| Crystal | Theory | Remark | DC dielectric constant |
|---|---|---|---|
| amorphous 34.2Ta2O5-37.6HfO2-28.2SiO2 (mol%) | r2SCAN | a learned potential made the glass | 14.5 |
| amorphous 27.4Ga2O3-38.2GeO2-34.4ZnO (mol%) | r2SCAN | a learned potential made the glass | 11.2 |
| amorphous Si0.95Al0.05O1.05N0.617 | r2SCAN | a learned potential made the glass | 5.49 |
| amorphous 59.5HfO2-17.3SiO2-8.1Al2O3-15.1ZrO2 (mol%) | r2SCAN | a learned potential made the glass | 14.9 |
| amorphous 70HfO2-30SrO (mol%) | r2SCAN | a learned potential made the glass | 17.0 |
| amorphous 22.7Al2O3-44.2HfO2-33.1SiO2 (mol%) | r2SCAN | a learned potential made the glass | 10.3 |
| amorphous As50Ge8Se42 | r2SCAN | a learned potential made the glass | 11.9 |
| amorphous 41.6Al2O3-54TiO2-4.4Ta2O5 (mol%) | r2SCAN | a learned potential made the glass | 15.5 |
| amorphous 59TiO2-22WO3-19HfO2 (mol%) | r2SCAN | a learned potential made the glass | 19.4 |
| amorphous 50TiO2-50ZrO2 (mol%) | r2SCAN | a learned potential made the glass | 26.9 |
| amorphous 46La2O3-54ZrO2 (mol%) | r2SCAN | a learned potential made the glass | 25.4 |
| amorphous Si63Ca37 oxynitride with 45% N | r2SCAN | a learned potential made the glass | 9.82 |
| amorphous Zr72La28 oxide | r2SCAN | a learned potential made the glass | 25.1 |
| amorphous 38.2Ga2O3-27.9ZnO-25SiO2-8.8In2O3 (mol%) | r2SCAN | a learned potential made the glass | 11.0 |
| amorphous 75.4Al2O3-24.6SiO2 (mol%) | r2SCAN | a learned potential made the glass | 8.34 |
| amorphous Ge17Se68Te15 | r2SCAN | a learned potential made the glass | 10.6 |
| amorphous 54HfO2-46BaO (mol%) | r2SCAN | a learned potential made the glass | 15.3 |
| amorphous Si92B8 oxynitride with 55% N | r2SCAN | a learned potential made the glass | 6.00 |
| amorphous 57Al2O3-18.4Ta2O5-24.6TiO2 (mol%) | r2SCAN | a learned potential made the glass | 12.1 |
| amorphous 75.4ZnO-9.3In2O3-15.3WO3 (mol%) | r2SCAN | a learned potential made the glass | 15.5 |
| amorphous Zn68Ga32 oxide | r2SCAN | a learned potential made the glass | 12.2 |
| amorphous 93HfO2·7TiO2 | r2SCAN | a learned potential made the glass | 19.7 |
| amorphous 50CaO-50SiO2 (mol%) | r2SCAN | a learned potential made the glass | 8.79 |
| amorphous Ge26Sb12Se43S19 | r2SCAN | a learned potential made the glass | 12.1 |